An O atom (of a hydroxyl; neighbours Zn at 2.02 Å (which has 5 O), Zn at 2.03 Å (4 O), In at 2.45 Å (6 O); H at 0.973 Å; 0.97 Å from the defect) at interstitial H (charge +1; as a hydroxyl; nearest metals Zn at 2.4 Å, In at 2.5 Å, Zn at 2.5 Å, In at 2.6 Å and In at 2.6 Å) in amorphous phase of In-Ga-Zn-O with 4:2:3 cation stoichiometry was studied in r²SCAN (remark: such values missed their lab check; a learned potential made the glass), where its ¹⁷O NMR quadrupolar coupling parameter C_Q equals -6.28 MHz and its quadrupole asymmetry parameter η equals 0.44.
Nb on Si's site in α-Si3N4 (space group P31c) (on the 6c site with 4 N neighbours at a mean 1.74 Å) was studied in HSE06 (remark: this method missed its lab check on levels), where its emission FWHM at 300 K for electron capture in charge state +1 equals 0.67 eV.
Within r²SCAN, a Zn atom (bonded to 4 O; 2.76 Å from the defect) at an O vacancy (charge 0; the missing O was bonded to 1 Ga and 2 Zn; nearest metals Zn at 1.3 Å, Ga at 1.8 Å, Zn at 2.8 Å, Ga at 3.0 Å and Zn at 3.1 Å) in non-crystalline Ga-Zn oxide of metal composition Ga:Zn = 2:1 (remark: such values missed their lab check; a learned potential made the glass; includes a lasting rearrangement of the glass) is found to have a ⁶⁷Zn C_Q of -33.1 MHz and a quadrupole asymmetry parameter η of 0.60.
the gas-phase reaction Ti(NMe2)3(OEt) → Ti(NMe2)3(OH) + C2H4 was studied in ωB97M-V//PBE0-D3(BJ) (remark: not checked against measurements), where its Δ‡H at 298 K (one step) equals 271.8 kJ/mol, its Gibbs activation energy of the one-step reaction at 298 K and 1 bar equals 272 kJ/mol, its Gibbs activation energy of the one-step reaction at 500 K and 1 bar equals 272 kJ/mol and its Gibbs activation energy of the one-step reaction at 700 K and 1 bar equals 271 kJ/mol.
Within r²SCAN, a Zn atom (neighbours O at 1.89, 1.90 and 2.06 Å; H at 1.71 Å; nearest metal Zn at 3.08 Å; 1.71 Å from the defect) at an O vacancy holding one H (charge +1; as H on metal; the missing O was bonded to 2 In and 2 Zn; nearest metals Zn at 1.8 Å, In at 2.1 Å, In at 2.3 Å, Zn at 2.5 Å and In at 3.1 Å) in amorphous phase of In-Ga-Zn-O with 1:1:2 cation stoichiometry (remark: such values missed their lab check; a learned potential made the glass; the sign means little, as η is near 1) is found to have a ⁶⁷Zn C_Q of 23.4 MHz and a quadrupole asymmetry parameter η of 0.93.
the gas-phase dissociation allyl → CH2=C=CH2 + H (parent molecule: allyl radical) was studied in ωB97M-V//ωB97X-D3(BJ) (remark: not checked against measurements), where its BDE(0 K) equals 2.37 eV.
The reaction MoCl5 → MoCl5* (between the inhibitors) at a full inhibitor layer of C6H6 (bound by C6H6 → C6H5* + ½ H2; 2.7 per nm²) on clean W(110) (1.48 nm² surface unit cell) was studied in r²SCAN+rVV10 (remark: not checked against measurements; the inhibitors move aside, over an unknown barrier), where its reaction energy from the separated reactants to the adsorbed products equals -1.98 eV.
A Zn atom (bonded to 5 O at 1.95 to 2.32 Å) in amorphous phase of In-Ga-Zn-O with 1:3:2 cation stoichiometry (pristine, quenched model 4) was studied in r²SCAN with semicore states (remark: such values missed their lab check; a learned potential made the glass), where its ⁶⁷Zn C_Q equals 22.9 MHz.
*CH3NH → *CH3N + *H on Mo5Si3(110) (Si-terminated) was studied in optB88-vdW//rev-vdW-DF2 (remark: the same calculation in rev-vdW-DF2 missed its lab check), where its activation energy from the adsorbed reactant equals 1.32 eV.
Within RPBE//r²SCAN+rVV10, the reaction Hf* + 4 F* + NH3(g) → Hf vacancy + HfF3(NH2)(g) + HF(g) at a top Hf atom (originally bonded to already come out onto the surface, 6.3 Å from its site, and has 6 F) on fluorinated (-111) surface of monoclinic HfO2 with 18.3 F atoms per nm² (for a reconstructed variant of the surface, lateral cell area 1.31 nm²) (remark: r2SCAN+rVV10 missed its lab check on which materials etch; the surface has many rebuilt forms, and lower ones may exist; the surface is metastable, as it has a lower form) is found to have an overall reaction energy per atom removed of 2.23 eV.
Within LAK on r²SCAN geometries, a Zn atom (neighbours O at 1.88, 1.90 and 2.05 Å; nearest metal In at 2.90 Å; 1.92 Å from the defect) at an O vacancy holding one H (charge 0; as H on metal; the missing O was bonded to 2 In, 1 Ga and 1 Zn; nearest metals Zn at 1.9 Å, In at 1.9 Å, Zn at 2.7 Å, In at 2.7 Å and In at 3.5 Å) in amorphous In-Ga-Zn oxide (In:Ga:Zn = 4:1:1) (remark: not checked against measurements; a learned potential made the glass; it may ionize in a larger cell; the isotropic part lacks core polarization; this form is never the stable one in HSE06) is found to have a ⁶⁷Zn Fermi contact coupling constant of 216 MHz, a smallest-magnitude ⁶⁷Zn A-tensor principal component of 203 MHz, a principal ⁶⁷Zn HFCC (middle in magnitude) of 208 MHz and a principal ⁶⁷Zn HFCC (largest in magnitude) of 236 MHz.
the cleavage of the Zr–O bond of the zirconium silicate cluster model Zr(OH)3-OSi(OH)3 by HF2⁻ in water (plus 3 explicit H2O, etchant conc. 1 M, route beginning with attachment of the incoming group to the metal) was studied in PBE0-D3(BJ)/SMD//B3LYP-D4 (remark: this method missed its lab check; includes the metal's uptake of water; the metal may hold too few waters; forms with a further bridge, which can be much lower, were left out), where its Gibbs free energy of the third intermediate (bond intact, new non-water ligand on the metal) relative to the separated reactants at 25 °C equals -63.5 kJ/mol, its fourth transition-state free energy with respect to infinitely separated reactants (zirconium–oxygen bond cleavage, 25 °C) equals -46.3 kJ/mol and its ΔG_PC relative to isolated reactants (T = 25 °C) equals -69.5 kJ/mol.
Within r²SCAN, orthorhombic PdSi (remark: not checked against measurements) is found to have a squared Drude plasma frequency (ħω_p)² along a of 37.4 eV², a square of the intraband plasma energy along the b axis of 27.9 eV² and a ħ²ω_p² (Drude, E ∥ c) of 24.4 eV².
Within HSE06 + transition-state theory with a kT/h prefactor, an O vacancy near the SiO2/polar-GaN interfaces (1.2 Å into the amorphous SiO2 from interface 1, the Ga face, (0001), of GaN against SiO2, total charge +1, reaction: H in the O vacancy → the vacancy + H on a nearby anion) (remark: one path at one site in one model; the products have a lower arrangement; not checked against measurements) is found to have a log10 k_−1 (k_−1 in s⁻¹, reverse step, ZPE-corrected) at 125 °C of -3.8 and a log10 k_−1 (k_−1 in s⁻¹, reverse step, ZPE-corrected) at 400 °C of 3.2.
The removal of one surface atom as TiBr3(g) on TiN(100) + 11.2 Br/nm² (adsorbed on the bare surface) (surface unit cell of 0.71 nm²) was studied in r²SCAN+rVV10 (remark: not checked against measurements; a rebuilt layer, which a real surface needn't reach; an upper bound), where its lowest removal energy found among the sites, with any ligands supplied by the surface equals 1.82 eV.
Within HSE06+rVV10 on r²SCAN+rVV10 geometries, a single Ir atom on free-standing monolayer 1H-MoS2 doped with O at both S sites of one column (remark: the same calculation in r2SCAN+rVV10 missed its lab check; a site away from the opening is lower) is found to have an E_b at the lowest-energy site, relative to the free atom (positive = bound) of 2.46 eV and a most favorable site energy, adatom on the perfect sheet as reference of 0.57 eV.